Calculated properties

A random atom in reduced-density amorphous InGaZnO4 (ρ = 5.24 g cm⁻³) (pristine structure) was studied in LAK ΔSCF on r2SCAN geometries (remark: not checked against measurements; a learned potential made the glass), where its In 3d XPS binding-energy shift from the element's mean in the defect-free film (16-site average) equals -0.04 eV, its In 3d core-level shift (CLS) from the mean In 3d BE of the defect-free film, minimum across 16 sites equals -0.51 eV, its In 3d chemical shift with respect to the average In 3d binding energy in the defect-free film, highest of 16 sites equals 0.48 eV, its In 3d ΔBE spread (1σ over 16 sites) equals 0.25 eV, its mean shift in In 3d core-electron binding energy (ΔCEBE) across the 7 sites whose first coordination shell is 5 O, measured from the In average in the defect-free film equals -0.07 eV and its mean shift in In 3d core-electron binding energy (ΔCEBE) across the 7 sites whose first coordination shell is 6 O, measured from the In average in the defect-free film equals -0.05 eV.
Within LAK ΔSCF on r2SCAN geometries, an In atom (neighbours O at 2.10, 2.13, 2.15, 2.17, 2.27 and 2.62 Å; nearest metal Zn at 2.76 Å) in amorphous In-Zn oxide (In:Zn = 2:1) (defect-free, quenched sample 1) (remark: not checked against measurements; a learned potential made the glass) is found to have a core-electron binding energy shift ΔCEBE of In 3d from the In mean in the defect-free film of -0.06 eV.
Within r2SCAN ΔSCF, an In atom (with a share of the trapped electrons; neighbours O at 2.08, 2.22, 2.26 and 2.29 Å; nearest metal In at 2.88 Å; 1.91 Å from the defect) at an O vacancy (charge 0; the missing O was bonded to 3 In and 1 Ga; nearest metals In at 1.9 Å, In at 2.2 Å, In at 2.5 Å, Ga at 3.1 Å and Ga at 3.5 Å) in amorphous In-Ga oxide (In:Ga = 3:1) (remark: not checked against measurements; a learned potential made the glass; it may ionize in a larger cell; includes a lasting rearrangement of the glass) is found to have a core-electron binding energy shift ΔCEBE of In 3d from the In mean in the defect-free film of -0.52 eV.
S_O in bixbyite In2O3 (charge +2, atom: In with 5 O at 2.07 to 2.66 Å and 1 S at 2.37 Å, 2.4 Å from the defect) was studied in r2SCAN ΔSCF (remark: such values missed their lab check, which had only other elements), where its In 3d binding energy shift with respect to the corresponding site in the pristine bulk equals 1.02 eV, its In 3d binding energy minus its site-averaged value in the defect-free lattice equals 1.04 eV, its initial-state term of ΔEB(In 3d) (defective minus perfect crystal, same site) equals 1.22 eV and its ΔEB(In 3d) due to final-state effects (vs. the same site in the pristine host) equals -0.20 eV.
Within LAK ΔSCF on r2SCAN geometries, an In atom (neighbours O at 2.05, 2.12, 2.17, 2.17 and 2.20 Å; nearest metal Zn at 2.96 Å; 2.46 Å from the defect) at an O vacancy (charge +2; the missing O was bonded to 3 In; nearest metals In at 2.3 Å, In at 2.5 Å, In at 3.0 Å, In at 3.2 Å and In at 3.3 Å) in amorphous In-Ga-Zn oxide (In:Ga:Zn = 5:1:6) (remark: not checked against measurements; a learned potential made the glass; includes a lasting rearrangement of the glass; without the cell's charged background, about 0.2 eV higher per unit of positive charge) is found to have a core-electron binding energy shift ΔCEBE of In 3d from the In mean in the defect-free film of 0.31 eV.
Within LAK ΔSCF on r2SCAN geometries, a metal with a share of the trapped electrons at an O vacancy holding one H (charge -1; with two electrons trapped on metals) in amorphous 10:1:1 indium-gallium-zinc oxide (remark: not checked against measurements; a learned potential made the glass; without the cell's charged background, about 0.2 eV higher per unit of positive charge; most sites may ionize in a larger cell; some sites include a lasting rearrangement of the glass; most sites are probably less stable than at charge +1) is found to have an In 3d XPS binding-energy shift from the element's average in the defect-free film (mean over 11 In-occupied sites) of -0.45 eV, a minimum In 3d core-level binding-energy shift over 11 In sites (relative to the In mean in the defect-free film) of -1.10 eV, an Eb(In 3d, highest of 11 In sites) − Eb(In 3d, defect-free film mean) of -0.06 eV, a mean shift in In 3d core-electron binding energy (ΔCEBE) across the 3 sites whose first coordination shell is 3 O, measured from the In average in the defect-free film of -0.49 eV and a mean shift in In 3d core-electron binding energy (ΔCEBE) across the 6 sites whose first coordination shell is 4 O, measured from the In average in the defect-free film of -0.51 eV.
An In atom (neighbours O at 2.07, 2.14, 2.20 and 2.21 Å; H at 1.81 Å; nearest metal Zn at 2.94 Å; 1.81 Å from the defect) at interstitial H (charge -1; as H on metal; nearest metals In at 1.8 Å, Zn at 2.3 Å, Zn at 2.6 Å, Zn at 2.7 Å and In at 3.2 Å) in amorphous In-Zn mixed oxide with a molar In-to-Zn ratio of 1:1 was studied in LAK ΔSCF on r2SCAN geometries (remark: not checked against measurements; a learned potential made the glass; usually not the lowest form at this charge; without the cell's charged background, about 0.2 eV higher per unit of positive charge), where its core-electron binding energy shift ΔCEBE of In 3d from the In mean in the defect-free film equals -0.47 eV.
An In atom (neighbours O at 2.06, 2.16, 2.16, 2.18 and 2.28 Å; nearest metal Ga at 3.16 Å; 2.3 Å from the defect) at an O vacancy (charge +2; the missing O was bonded to 2 In, 1 Ga and 1 Zn; nearest metals In at 2.1 Å, In at 2.3 Å, Ga at 2.4 Å, Zn at 2.9 Å and Ga at 3.3 Å) in amorphous 3:1:2 indium-gallium-zinc oxide was studied in LAK ΔSCF on r2SCAN geometries (remark: not checked against measurements; a learned potential made the glass; includes a lasting rearrangement of the glass; without the cell's charged background, about 0.2 eV higher per unit of positive charge), where its core-electron binding energy shift ΔCEBE of In 3d from the In mean in the defect-free film equals 0.33 eV.